Computed values

an extra F atom in amorphous TiSi, mean over cells, most stable site half filled in equilibrium with ideal F2 gas by RPBE on rescaled r2SCAN geometries (remark: not checked against measurements; a site's energy may be too low, if the glass itself settled; a most stable site has a host atom moved to another place, and a lower one may have been missed; a learned potential made the glass) -> log₁₀(P_gas/1 bar) at T = 25 °C -79.0, log₁₀(P_gas/1 bar) at T = 100 °C -61.4, log₁₀(P_gas/1 bar) at T = 400 °C -30.2
single H atom inserted into amorphous Ta4N5, mean across supercells, equilibrium occupancy θ = 0.5 at the most stable site, ideal H2 gas by RPBE on rescaled r2SCAN geometries (remark: not checked against measurements; a learned potential made the glass) -> log₁₀(P_gas/1 bar) at T = 25 °C 3.9, log₁₀(P_gas/1 bar) at T = 100 °C 4.5, log₁₀(P_gas/1 bar) at T = 400 °C 5.6
single F atom inserted into amorphous TiN, mean across supercells, equilibrium occupancy θ = 0.5 at the most stable site, ideal F2 gas by r²SCAN (remark: not checked against measurements; a cell of the glass isn't fully settled; a most stable site has a host atom moved to another place, and a lower one may have been missed; a learned potential made the glass) -> log₁₀(P_gas/1 bar) at T = 25 °C -146.5, log₁₀(P_gas/1 bar) at T = 100 °C -115.4, log₁₀(P_gas/1 bar) at T = 400 °C -60.3
an extra H atom in amorphous WSi2, mean over cells, most stable site half filled in equilibrium with ideal H2 gas by r²SCAN (remark: not checked against measurements; a cell of the glass isn't fully settled; a learned potential made the glass) -> log₁₀(P_gas/1 bar) at T = 25 °C 8.3, log₁₀(P_gas/1 bar) at T = 100 °C 7.9, log₁₀(P_gas/1 bar) at T = 400 °C 7.4
single H atom inserted into amorphous Ni50Zr50, mean across supercells, equilibrium occupancy θ = 0.5 at the most stable site, ideal H2 gas by PBEsol on rescaled r2SCAN geometries (remark: the same calculation in r2SCAN missed its lab check on diffusion barriers; the glass itself settled at a site, which makes this unsure; a learned potential made the glass) -> log₁₀(P_gas/1 bar) at T = 25 °C -24.4, log₁₀(P_gas/1 bar) at T = 100 °C -18.1, log₁₀(P_gas/1 bar) at T = 400 °C -6.9
single O atom inserted into amorphous Ti35Al15N50, mean over cells, most stable site half filled in equilibrium with ideal triplet O2 gas by RPBE on rescaled r2SCAN geometries (remark: not checked against measurements; a most stable site has a host atom moved to another place, and a lower one may have been missed; a learned potential made the glass) -> log₁₀(P_gas/1 bar) at T = 25 °C -138.4, log₁₀(P_gas/1 bar) at T = 100 °C -108.7, log₁₀(P_gas/1 bar) at T = 400 °C -56.1
single N atom inserted into amorphous Ru50Ta50, mean across supercells, equilibrium occupancy θ = 0.5 at the most stable site, ideal N2 gas by RPBE on rescaled r2SCAN geometries (remark: not checked against measurements; a learned potential made the glass) -> log₁₀(P_gas/1 bar) at T = 25 °C -39.0, log₁₀(P_gas/1 bar) at T = 100 °C -29.3, log₁₀(P_gas/1 bar) at T = 400 °C -12.3
an extra F atom in amorphous Ta4N5, mean over cells, most stable site half filled in equilibrium with ideal F2 gas by RPBE on rescaled r2SCAN geometries (remark: not checked against measurements; a most stable site has a host atom moved to another place, and a lower one may have been missed; a learned potential made the glass) -> log₁₀(P_gas/1 bar) at T = 25 °C -114.0, log₁₀(P_gas/1 bar) at T = 100 °C -89.4, log₁₀(P_gas/1 bar) at T = 400 °C -45.8
single N atom inserted into amorphous TaN, mean across supercells, equilibrium occupancy θ = 0.5 at the most stable site, ideal N2 gas by RPBE on rescaled r2SCAN geometries (remark: not checked against measurements; the glass itself settled at a site, which makes this unsure; a most stable site has a host atom moved to another place, and a lower one may have been missed; a learned potential made the glass) -> log₁₀(P_gas/1 bar) at T = 25 °C -32.3, log₁₀(P_gas/1 bar) at T = 100 °C -23.9, log₁₀(P_gas/1 bar) at T = 400 °C -9.2
single O atom inserted into amorphous Ta2N, mean over cells, most stable site half filled in equilibrium with ideal triplet O2 gas by PBEsol on rescaled r2SCAN geometries (remark: not checked against measurements; the glass itself settled at a site, which makes this unsure; a most stable site has a host atom moved to another place, and a lower one may have been missed; a learned potential made the glass) -> log₁₀(P_gas/1 bar) at T = 25 °C -126.6, log₁₀(P_gas/1 bar) at T = 100 °C -99.3, log₁₀(P_gas/1 bar) at T = 400 °C -50.9
single O atom inserted into amorphous Al60Ti40, mean over cells, most stable site half filled in equilibrium with ideal triplet O2 gas by RPBE on rescaled r2SCAN geometries (remark: not checked against measurements; a learned potential made the glass) -> log₁₀(P_gas/1 bar) at T = 25 °C -131.3, log₁₀(P_gas/1 bar) at T = 100 °C -103.0, log₁₀(P_gas/1 bar) at T = 400 °C -52.9
single O atom inserted into amorphous Ta4N, mean over cells, most stable site half filled in equilibrium with ideal triplet O2 gas by r²SCAN (remark: not checked against measurements; a most stable site has a host atom moved to another place, and a lower one may have been missed; a learned potential made the glass) -> log₁₀(P_gas/1 bar) at T = 25 °C -137.3, log₁₀(P_gas/1 bar) at T = 100 °C -107.8, log₁₀(P_gas/1 bar) at T = 400 °C -55.6
single H atom inserted into amorphous TiSi, mean across supercells, equilibrium occupancy θ = 0.5 at the most stable site, ideal H2 gas by PBEsol on rescaled r2SCAN geometries (remark: not checked against measurements; a learned potential made the glass) -> log₁₀(P_gas/1 bar) at T = 25 °C -13.5, log₁₀(P_gas/1 bar) at T = 100 °C -9.4, log₁₀(P_gas/1 bar) at T = 400 °C -2.0
single F atom inserted into amorphous W2N, mean across supercells, equilibrium occupancy θ = 0.5 at the most stable site, ideal F2 gas by PBEsol on rescaled r2SCAN geometries (remark: not checked against measurements; the glass itself settled at a site, which makes this unsure; a most stable site has a host atom moved to another place, and a lower one may have been missed; a cell of the glass isn't fully settled; a learned potential made the glass) -> log₁₀(P_gas/1 bar) at T = 25 °C -85.7, log₁₀(P_gas/1 bar) at T = 100 °C -66.8, log₁₀(P_gas/1 bar) at T = 400 °C -33.4
single Cl atom inserted into amorphous WSi2, mean across supercells, equilibrium occupancy θ = 0.5 at the most stable site, ideal Cl2 gas by PBEsol on rescaled r2SCAN geometries (remark: not checked against measurements; the glass itself settled at a site, which makes this unsure; a site's energy may be too low, if the glass itself settled; a most stable site has a host atom moved to another place, and a lower one may have been missed; a learned potential made the glass) -> log₁₀(P_gas/1 bar) at T = 25 °C 29.1, log₁₀(P_gas/1 bar) at T = 100 °C 25.1, log₁₀(P_gas/1 bar) at T = 400 °C 18.0
single O atom inserted into amorphous Ru70Ta30, mean over cells, most stable site half filled in equilibrium with ideal triplet O2 gas by RPBE on rescaled r2SCAN geometries (remark: not checked against measurements; a most stable site has a host atom moved to another place, and a lower one may have been missed; a learned potential made the glass) -> log₁₀(P_gas/1 bar) at T = 25 °C -61.8, log₁₀(P_gas/1 bar) at T = 100 °C -47.5, log₁₀(P_gas/1 bar) at T = 400 °C -22.3
an extra O atom in amorphous TiSi, mean over cells, most stable site half filled in equilibrium with ideal triplet O2 gas by RPBE on rescaled r2SCAN geometries (remark: not checked against measurements; a site's energy may be too low, if the glass itself settled; a most stable site has a host atom moved to another place, and a lower one may have been missed; a learned potential made the glass) -> log₁₀(P_gas/1 bar) at T = 25 °C -103.4, log₁₀(P_gas/1 bar) at T = 100 °C -80.7, log₁₀(P_gas/1 bar) at T = 400 °C -40.6
single Cl atom inserted into amorphous Ti37Al27C36, mean across supercells, equilibrium occupancy θ = 0.5 at the most stable site, ideal Cl2 gas by PBEsol on rescaled r2SCAN geometries (remark: not checked against measurements; a site's energy may be too low, if the glass itself settled; a most stable site has a host atom moved to another place, and a lower one may have been missed; a learned potential made the glass) -> log₁₀(P_gas/1 bar) at T = 25 °C -17.0, log₁₀(P_gas/1 bar) at T = 100 °C -11.8, log₁₀(P_gas/1 bar) at T = 400 °C -2.7
single O atom inserted into amorphous TiN, mean over cells, most stable site half filled in equilibrium with ideal triplet O2 gas by r²SCAN (remark: not checked against measurements; a most stable site has a host atom moved to another place, and a lower one may have been missed; a learned potential made the glass) -> log₁₀(P_gas/1 bar) at T = 25 °C -157.3, log₁₀(P_gas/1 bar) at T = 100 °C -123.8, log₁₀(P_gas/1 bar) at T = 400 °C -64.5
single H atom inserted into amorphous Ta36Si14N50, mean across supercells, equilibrium occupancy θ = 0.5 at the most stable site, ideal H2 gas by r²SCAN (remark: not checked against measurements; a cell of the glass isn't fully settled; a learned potential made the glass) -> log₁₀(P_gas/1 bar) at T = 25 °C -9.7, log₁₀(P_gas/1 bar) at T = 100 °C -6.4, log₁₀(P_gas/1 bar) at T = 400 °C -0.3
single O atom inserted into amorphous Ti42Si8N50, mean over cells, most stable site half filled in equilibrium with ideal triplet O2 gas by RPBE on rescaled r2SCAN geometries (remark: not checked against measurements; a learned potential made the glass) -> log₁₀(P_gas/1 bar) at T = 25 °C -123.4, log₁₀(P_gas/1 bar) at T = 100 °C -96.7, log₁₀(P_gas/1 bar) at T = 400 °C -49.4